{"formula": "ordered Ge0.5Si4.5C", "sg": "Pmm2", "xc": "PBEsol", "lowest q = 0 optical phonon frequency ν_opt (minus sign if imaginary) [1/cm]": 79.72}
{"formula": "Ge2 Sn1 Zr3", "sg": "P3m1", "xc": "r2SCAN", "V/N [Å³/atom]": 23.6}